First-principles data

When KAg2CrCl6 [R3] is calculated with r2SCAN+U+rVV10, the electric field gradient Vzz at K is 0.46 ×10²¹ V/m², the K quadrupolar asymmetry parameter ηQ is 0.00, the magnitude of the K quadrupole coupling constant is 0.667 MHz, the highest nuclear quadrupole resonance frequency of potassium is 0.334 MHz, the electric field gradient Vzz at Cr is 0.07 ×10²¹ V/m² and the Cr quadrupolar asymmetry parameter ηQ is 0.00.
When La8CoIrPd2 [P2/m] is calculated with r2SCAN, the magnitude of the Pd quadrupole coupling constant is 274 MHz and the highest nuclear quadrupole resonance frequency of palladium is 79.3 MHz.
When Y4AuAl3 [P4/mmm] is calculated with r2SCAN, the lightness (L*) is 81, the a* value is 1, the b* is 4 and the chroma (C*ab) is 4.
We ran r2SCAN+rVV10 on CsCdCmTe3 [Cmcm] and found that its effective electron mass in the c direction is 3.8 m0, its electron effective mass me* along the a direction is 4.6 m0 and its b-axis electron effective mass is 28 m0.